Q: What does optB88-vdW give for MgPd2Zn (Fm-3m)?
A: The V/N is 15.1 Å³ per atom.